Within r²SCAN ΔSCF, a Ga atom (neighbours O at 1.85, 1.86, 1.86 and 1.93 Å; nearest metal In at 3.05 Å; 2.41 Å from the defect) at an O vacancy (charge +2; the missing O was bonded to 1 In and 2 Ga; nearest metals Ga at 2.1 Å, In at 2.2 Å, Ga at 2.4 Å, Zn at 3.0 Å and Ga at 3.0 Å) in amorphous InGaZnO4 (cooled at 270 K/ps) (remark: not checked against measurements; a learned potential made the glass; includes a lasting rearrangement of the glass; without the cell's charged background, about 0.2 eV higher per unit of positive charge) is found to have a ΔE$_{B}$(Ga 2p) with respect to the pristine-film Ga average of 0.49 eV.

The reaction Si-O + H2S → Si-SH + H-O of one molecule with one Si-O bond in a-SiO$_{2}$ (site selected as typical, Si–O distance 1.62 Å, first shell of 4 O for the attacked Si and 2 Si for the leaving O, Si–O–Si = 142°) was studied in r²SCAN on r²SCAN+rVV10 geometries (remark: barely checked against measurements; a learned potential made the glass; probably about 0.2 eV too low, to judge by coupled cluster on molecules), where its transition-state energy relative to the gas-phase molecule and pristine glass equals 2.38 eV and its ΔE‡ relative to the molecule's lowest minimum beside the bond equals 2.40 eV.